When Ga substituting for Al in In2Al (C2/c) (1 in 8) is calculated with BLYP, the N(E) within ~0.4 eV of E$_F$ is 0.404 states/eV per atom.
We ran HSE12s on Ti-site Sc in TiMo$_4$ (R$\bar{3}$m, no. 166) (1 in 7) and found that its N(E) within ~0.4 eV of E$_F$ is 0.487 states/eV per atom.
When Zn-site Ga (site 1 of 3) in Sr$_2$Ag$_3$Zn$_4$Sn (C222, no. 21) (1 in 12) is calculated with DFT-PBEsol, the N(E) within ~0.4 eV of E$_F$ is 0.446 states/eV per atom.
We ran HSE12s on Sb substituting for Ge in TaGe2 (P3212) (1 in 18) and found that its N(E) within ~0.4 eV of E$_F$ is 0.265 states/eV per atom.
When a neutral Mg interstitial in Ca$_2$MgPt$_7$P$_3$ (I$\bar{4}$m2, no. 119) (26-atom cell) is calculated with DFT-PBEsol, the N(E) within ~0.4 eV of E$_F$ is 0.314 states/eV per atom.
When Ti (Im-3m) is calculated with WC, the N(E) within ~0.4 eV of E$_F$ is 2.297 states/eV per atom.
When Br substituting for F in LiWF6 (Fm-3m) (1 in 24) is calculated with DFT (r2SCAN), the N(E) within ~0.4 eV of E$_F$ is 0.953 states/eV per atom.
We ran hybrid DFT (HSE06) on GaB2 (P6/mmm) and found that its N(E) within ~0.4 eV of E$_F$ is 0.145 states/eV per atom.
We ran DFT (r2SCAN) on Y$_2$LuSc$_3$Pd$_6$ (Immm, no. 71) and found that its N(E) within ~0.4 eV of E$_F$ is 0.615 states/eV per atom, its Γ-point frequency of the computational cell's topmost phonon branch is 216.6 cm⁻¹ and its excess enthalpy over a mechanical mixture of Fm$\bar{3}$m YScPd$_2$ and Fm$\bar{3}$m LuScPd$_2$ is 0.203 meV/atom.
When Se-site Te (site 3 of 4) in 4H-NbSe$_2$ (1 in 24) is calculated with r2SCAN+D3(BJ), the N(E) within ~0.4 eV of E$_F$ is 0.726 states/eV per atom.
When Zn substituting for Cu in Cu2GeS2Se (Imm2) (1 in 10) is calculated with hybrid DFT (HSE06), the N(E) within ~0.4 eV of E$_F$ is 0.088 states/eV per atom.
We ran hybrid DFT (HSE06) on C substituting for P (site 1 of 2) in MgPtP (Pmc21) (1 in 8) and found that its N(E) within ~0.4 eV of E$_F$ is 0.155 states/eV per atom.